Calculated properties

Q: What does SevenNet-l3i5+D3(BJ) (machine-learned potential) give for ordered In0.5Ga0.5Se [R3m, #160] (under uniaxial strain of +2.4% in the [11-20] direction)?
A: The volume per atom is 27 Å^3/atom.

Task: estimate the DFT (LDA) result for La2Pt3Pd3 [P-4m2] (-2% biaxial strain in the (100) plane).
Answer: volume per atom 17 Å^3/atom

Q: What does DFT (PBEsol) give for SmS [Fm-3m] (+1% uniaxial strain along [110])?
A: The net spin moment is 2.9 μ_B/atom.

Task: estimate the DFT (PBE) result for ZrNbN2 [P4/mmm, #123] ((110) plane strained biaxially by -2.4%).
Answer: strain perpendicular to the (110) plane 1.107 %